DFT results

SrCaSn4 (space group F-43m) / DFT (r2SCAN) / density of states at the Fermi energy 0.26 per eV per atom
Sr4Ag5Zn2 (space group P2/m, no. 10) / DFT (r2SCAN) / density of states at the Fermi energy 0.47 per eV per atom
Sr2CoTiO6 (space group P4/mmm) / r2SCAN+U / density of states at the Fermi energy 0.072 per eV per atom
YMgZnGa (space group F-43m, no. 216) / DFT (r2SCAN) / density of states at the Fermi energy 0.24 per eV per atom
Sc5Al3 (space group I4/mmm, no. 139) / DFT (r2SCAN) / density of states at the Fermi energy 0.51 per eV per atom
IrPd4Zn5 (space group P4/mmm, no. 123) / DFT (r2SCAN) / density of states at the Fermi energy 0.26 per eV per atom
Mg5PdAg6 (space group Immm, no. 71) / DFT (r2SCAN) / density of states at the Fermi energy 0.27 per eV per atom
LaAg2F6 (space group C2/m, no. 12) / DFT (r2SCAN) / density of states at the Fermi energy 0.24 per eV per atom